{"compound": "CsLiTe2", "space_group": "I-42d", "method": "r2SCAN+rVV10", "shortest Li–Te distance [Å]": 2.73, "shortest Cs–Te distance [Å]": 3.81}
{"compound": "Al3Pd", "space_group": "Pnma", "method": "r2SCAN meta-GGA", "shortest Pd–Al distance [Å]": 2.53}
{"compound": "Ca3AgAl3Ge2", "space_group": "P-62m", "method": "r2SCAN meta-GGA", "shortest Al–Ge distance [Å]": 2.73, "shortest Ag–Al distance [Å]": 2.78, "shortest Ca–Ag distance [Å]": 3.00}
{"compound": "AlCuZr", "space_group": "Imma", "method": "r2SCAN meta-GGA", "shortest Cu–Al distance [Å]": 2.57, "shortest Zr–Cu distance [Å]": 2.99}